{"compound": "dissociation of adsorbed BH2OC(CH3)(CHC(CH3)(O)) into acac* and BH2* on Ru(10-11)", "system": "acac: acetylacetonate", "method": "r2SCAN+rVV10//rev-vdW-DF2", "remark": "the same calculation in rev-vdW-DF2 missed its lab check", "activation energy (Ea) relative to the adsorbed reactant state [eV]": 0.79, "transition-state energy relative to the gas-phase reactant [eV]": -2.65}
{"compound": "the reaction Mo(cyclo[C(CHCH3)CHCHCHCHCH])(PhEt)* → Mo(PhEt)* + cyclo[C(CHCH3)CHCHCHCHCH]* on Mo(321)", "system": "PhEt: ethylbenzene", "method": "optB88-vdW//rev-vdW-DF2", "remark": "the same calculation in rev-vdW-DF2 missed its lab check; close to its periodic image, so may depend on the cell's size; only an estimate, as no saddle converged", "activation energy (Ea) relative to the adsorbed reactant state [eV]": 1.79}
{"compound": "CCHCHC* → CCHCC* + H* on Rh(211)", "method": "r2SCAN+rVV10//rev-vdW-DF2", "remark": "the same calculation in rev-vdW-DF2 missed its lab check; the slab's lower magnetic state isn't used", "activation energy (Ea) relative to the adsorbed reactant state [eV]": 1.22}